crystal & case & functional & remark & initial-state O 1s core-level binding energy shift relative to the O average in the defect-free film [eV] & O 1s BE shift (initial state only, same atom, defective minus pristine) [eV] \\
\hline
reduced-density amorphous InGaZnO$_{4}$ (ρ = 5.24 g cm⁻³) & O atom (bonded to 3 In; to 4 In without the defect; 3.52 Å from the defect) at an O vacancy (charge +2; the missing O was bonded to 3 In and 1 Zn; nearest metals In at 2.4 Å, In at 2.6 Å, Zn at 2.8 Å, In at 3.2 Å and Zn at 3.3 Å) & DFT-r2SCAN & not checked against measurements; a learned potential made the glass; includes a lasting rearrangement of the glass; without the cell's charged background, about 0.2 eV higher per unit of positive charge; with the core hole its sign may differ & -0.36 & -0.29 \\